First-principles data

Task: estimate the DFT (LDA) result for S_Se (6-fold site) in orthorhombic CsCuSe₃Zr (Cmcm) (site fraction 1/18) (remark: doubtful: it includes the strain energy of another functional's geometry).
Answer: substitution energy -0.55 eV

Q: What does DFT-HSE06 give for a thin (0001)-oriented layer of Co₉Ta₂W (t_film ≈ 12 Å, surface ∥ parent {111}_cubic, outermost Co → Ru)?
A: The density of states within about 0.2 eV of the Fermi level is 0.644 states/eV per atom.

Task: estimate the DFT (LDA) result for neutral Ag_Ba in tetragonal AgBaO₂ (P4/mmm) (relative to the pure elements, supercell of 32 atoms) (remark: doubtful: it includes the strain energy of another functional's geometry).
Answer: defect formation energy 7.81 eV

Q: What does DFT-PBEsol give for neutral Co_Ti (site 2 of 3) in rhombohedral Co₇Nb₃Ti₃ (R3m) (relative to the pure elements, supercell of 52 atoms)?
A: The defect formation energy is 0.84 eV.

Q: What does PBEsol+SOC give for tetragonal AlFeMn (P4/nmm)?
A: The density of states within about 0.2 eV of the Fermi level is 0.981 states/eV per atom, the largest spin moment on one atom is 1.722 μB and the largest orbital moment on one atom, in size is 0.037 μB.

Task: estimate the DFT (LDA) result for hexagonal InZr₃ (P6₃/mmc) (remark: doubtful: it includes the strain energy of another functional's geometry).
Answer: energy of formation -0.26 eV per atom

Q: What does DFT-r2SCAN give for a (110) slab of tetragonal In₅Mg₄Zn (P4/mmm) (6.7-Å-thick slab)?
A: The work function is 3.96 eV.

Q: What does MACE-MPA-0 (machine-learned potential) give for orthorhombic Al₂GaNP₂ (Imm2)?
A: The shear modulus (Hill average) is 49.77 GPa, the Young's modulus (Hill average) is 128.6 GPa, the Poisson's ratio (Hill average) is 0.292, the longitudinal speed of sound in a polycrystal is 7.239 km/s, the transverse speed of sound in a polycrystal is 3.922 km/s and the elastic Debye temperature is 506.0 K.

Q: What does PET-OMat-S (machine-learned potential) give for tetragonal Mo₂RhTi₂ (I4/mmm)?
A: The volume is 15.5 Å³ per atom.

Task: estimate the r2SCAN+rVV10 result for a (110) slab of B2 IrSc (6.8-Å-thick slab).
Answer: computed band gap 0.00 eV

Task: estimate the r2SCAN+SOC result for tetragonal InMg₄Pd₃ (P4/mmm) (remark: doubtful: it includes the strain energy of another functional's geometry).
Answer: energy of formation -0.57 eV per atom

Q: What does DFT-HSE06 give for a (110) slab of monoclinic InPd₂ (C2/m) (11.1-Å-thick slab)?
A: The density of states within about 0.2 eV of the Fermi level is 0.283 states/eV per atom.

Q: What does HSE06+D3(BJ) give for monoclinic MoS₂Se₆W₃ (Cm)?
A: The computed widest gap near the Fermi level is 1.450 eV and the computed gap between filled and empty levels is 1.450 eV.

Q: What does DFT-r2SCAN give for S_N (site 1 of 5) in monoclinic CN₅Ta₅W (Pm) (site fraction 1/10)?
A: The density of states within about 0.4 eV of the Fermi level is 0.230 states/eV per atom.

Q: What does HISS give for a (11-20) slab of hexagonal GeInN₂Zr₄ (P-6m2) (6.5-Å-thick slab)?
A: The work function is 3.35 eV.

Task: estimate the DFT-PBEsol result for a (11-20) slab of rhombohedral BiMgO₃ (R-3) (5.6-Å-thick slab).
Answer: surface energy 0.59 J/m²

Q: What does DFT-PBEsol give for Pt_Au in rhombohedral Au₂Sn₃ (R-3c) (site fraction 1/12)?
A: The density of states within about 0.4 eV of the Fermi level is 0.443 states/eV per atom.

Q: What does vdW-DF-C09 give for Zr_La in rhombohedral La₃O₆Y (R-3) (site fraction 1/12)?
A: The net spin moment of the cell is 1 μB and the largest spin moment on one atom is 0.174 μB.

Task: estimate the HSEsol result for MgCrO3 (R-3) (remark: doubtful).
Answer: computed band gap 0.23 eV

Q: What does r2SCAN+D3(BJ)-ATM give for Au_Al (next to 10 Al and 2 Mo) in monoclinic Al₅Mo (C2/c) (site fraction 1/30)?
A: The density of states within about 0.4 eV of the Fermi level is 0.192 states/eV per atom.

Task: estimate the PBEsol+U result for SmRu2Si2 (I4/mmm).
Answer: net moment 1.04 μB per atom

Q: What does EV93 give for a (311) slab of L12 Pd₃Sn (Pm-3m) (6.0-Å-thick slab)?
A: The work function is 3.89 eV.

Task: estimate the DFT-r2SCAN result for neutral Si_C (site 4 of 6) in triclinic C₆Ge₅Si₃ (P1) (relative to the pure elements, supercell of 28 atoms).
Answer: defect formation energy 1.66 eV

Task: estimate the optB88-vdW result for a thin (101)-oriented layer of Ca₃N₆W₂ (~8 Å thick, indexed on the ordered crystal's axes, outermost N replaced by As).
Answer: computed smallest direct gap 0.665 eV

Task: estimate the r2SCAN+SOC result for the (010) surface of Li3SbNi2O6 (C2/m) (4.5 Å film).
Answer: ionization potential 5.24 eV

Task: estimate the rVV10 result for a two-dimensional structure of rhombohedral HfS₆SnTi (R3) (2-layer).
Answer: cleavage energy 0.38 J/m²

Task: estimate the DFT-r2SCAN result for a (110) slab of cubic GeNiRh₂ (Fm-3m) (6.2-Å-thick slab).
Answer: mean distance to the nearest neighbour 2.516 Å, distance between the film's outermost nuclei 4.345 Å and shortest distance between two atoms 2.466 Å

Task: estimate the rev-vdW-DF2 result for neutral V_Ti in tetragonal C₂TaTi (P4/mmm) (simulation box of 32 atoms).
Answer: density of states within about 0.4 eV of the Fermi level 0.261 states/eV per atom

Task: estimate the DFT-r2SCAN result for W_Bi in rhombohedral BiLa₃O (R-3m) (site fraction 1/7).
Answer: density of states within about 0.4 eV of the Fermi level 0.885 states/eV per atom

Task: estimate the r2SCAN-L result for Sn2HgS3 (I4/mmm).
Answer: density of states within about 0.2 eV of the Fermi level 0.292 states/eV per atom

Task: estimate the DFT (LDA) result for Au_Ir in trigonal Ir₂RuSi₂ (P-3m1) (site fraction 1/12).
Answer: density of states within about 0.4 eV of the Fermi level 0.468 states/eV per atom

Task: estimate the HISS result for Se_O (next to 1 Si) in tetragonal Ba₃O₅Si (I4/mcm) (site fraction 1/20).
Answer: computed widest gap near the Fermi level 5.626 eV and computed gap between filled and empty levels 5.626 eV